{"formula": "Be₄H₂₁Si₁₁", "sg": "No. 2", "case": "gap: HSE06", "xc": "the Bethe-Salpeter equation (on r2SCAN's bands)", "BSE binding energy of the lowest singlet exciton [eV]": 0.635, "splitting between the lowest singlet and the lowest bright exciton [meV]": 43, "E(first non-dark singlet) − E(S1) [meV]": 43, "total oscillator strength f_tot of the first bright exciton [per nm³]": 2.24, "oscillator strength of the first bright exciton along its strongest polarization direction [per nm³]": 6.7, "ΔEST [meV]": 139.1}
{"formula": "Cs₃In₅Pt₃", "sg": "No. 187", "xc": "r²SCAN", "net magnetization [μB/atom]": 0.00}
{"formula": "BiGa₂Sb", "sg": "No. 122", "case": "(110) surface", "xc": "r2SCAN+rVV10", "ionization potential [eV]": 4.41}
{"formula": "Al₄BeSb₄Te₄Zn₃", "sg": "No. 6", "xc": "r2SCAN+rVV10", "energy relative to competing phases [meV per atom]": 38, "cohesive energy of the solid [eV atom⁻¹]": 3.16}
{"formula": "ordered Au₂Ga₀.₄Al₆.₆N₇", "sg": "No. 156", "xc": "r²SCAN", "site magnetic moment (max.) [Bohr magnetons]": 0.38, "μ_0M_s [T]": 0.01, "magnitude of the spin polarisation of the Fermi-level density of states [%]": 20, "ferromagnetic stabilization energy relative to the lowest competing magnetic order [meV per magnetic atom]": 12}
{"formula": "CaHfSb", "sg": "No. 129", "xc": "r²SCAN", "net magnetization [μB/atom]": 0.00}
{"formula": "SrTcO3", "sg": "Imma", "xc": "r2SCAN with the gap of HSE06, with independent particles", "extinction coefficient k of the film at 365 nm": 1.50, "film refractive index at 365 nm": 3.64}
{"formula": "Al8C5S2", "sg": "P-3m1", "xc": "HSE", "net magnetization [μB/atom]": 0.00}
{"formula": "ordered In₀.₂Al₀.₈As", "sg": "No. 82", "xc": "r2SCAN+rVV10", "mean atomic volume [Å³ per atom]": 23.6}
{"formula": "ordered Rb₀.₅K₀.₅B₁₂N₁₅", "sg": "No. 1", "xc": "HSE", "theoretical band gap including spin-orbit coupling [eV]": 4.70}
{"formula": "HgMg₂S₃", "sg": "No. 43", "xc": "HSE", "theoretical band gap [eV]": 2.75}
{"formula": "CuCmO₂", "sg": "No. 166", "case": "temperature: 300, grain: 50", "xc": "r2SCAN+U", "remark": "without scattering by spins", "phonon thermal conductivity κph in the direction where it is highest, from the Boltzmann equation with r2SCAN+U at 300 K [W/(m·K)]": 4.61, "orientation-averaged κph at 300 K with all elements monoisotopic (Boltzmann transport, r2SCAN with a Hubbard U correction) [W/(m·K)]": 4.55, "r2SCAN+U phonon thermal conductivity in the a direction at 300 K from Boltzmann transport theory [W/(m·K)]": 4.50, "r2SCAN+U phonon thermal conductivity in the b direction at 300 K from the Boltzmann transport equation [W/(m·K)]": 4.50, "lattice thermal conductivity along the c axis at 300 K (BTE, r2SCAN+U) [W/(m·K)]": 4.61}